| Formula | System | Theory | Remark | Result |
|---|---|---|---|---|
| hydroxylated α-cristobalite SiO<sub>2</sub>(101) (single silanols, 4.9 OH/nm²) | reaction OH* + AcOH → OAc* + H2O (surface group's replacement), 1.63 nm² supercell | HSE06-D3(BJ)//r2SCAN+rVV10 with a CCSD(T) cluster correction | not checked against measurements | pre-reaction adsorption energy (negative = energetically favorable) -0.94 eV; ΔE<sub>rxn</sub> (separated reactants → separated products) -0.08 eV; energy of the adsorbed products relative to the separated reactants, prior to desorption -0.53 eV; desorption energy of the gaseous byproduct 0.45 eV |
| hydroxylated α-Al<sub>2</sub>O<sub>3</sub>(0001) surface bearing 15.3 bridging OH per nm² | reaction O-H* + B(NMe2)3 → O-B(NMe2)2* + HNMe2 (first ligand exchange), 1.37 nm² supercell | rev-vdW-DF2//r2SCAN+rVV10 | not checked against measurements | pre-reaction adsorption energy (negative = energetically favorable) -0.69 eV; ΔE<sub>rxn</sub> (separated reactants → separated products) 0.39 eV; ΔE from infinitely separated reactants to infinitely separated products for the best of the sites tested 0.15 eV; energy of the adsorbed products relative to the separated reactants, prior to desorption -0.09 eV; desorption energy of the gaseous byproduct 0.48 eV |
| adsorbate-free Ge(001)-(2×1) | reaction Ga(C2H5)3(g) → Ga(C2H5)2* + C2H5* (dissociative adsorption; the two halves go to the two atoms of one dimer) at whichever two nearby dimer atoms give the lowest path (bare Ge and bare Ge), 2.56 nm² surface cell | r2SCAN+rVV10 | not checked against measurements | ΔE<sub>ads</sub> before reaction (negative if bound) -1.24 eV; reaction energy from separated reactants to product -2.38 eV; reaction energy ΔE, separated reactants → product, at the most favorable site found -2.50 eV |
| Si(110) surface with each topmost Si atom bonded to one H atom | etch step H2O2(g) → H2O (near the surface, with no covalent bond to it) + O (on the site's own Si and its neighbour Si), with the surface's Si-Si parted (the first reaction of H2O2 near the Si-Si back bond of (*Si)(*SiH)SiF2; once the site has reacted with 1 HF), 1.25 nm² surface cell | RPBE//r2SCAN+rVV10 | not checked against measurements | energy of adsorption before reaction (negative = favourable) 0.01 eV; product energy relative to the separated reactants -4.65 eV |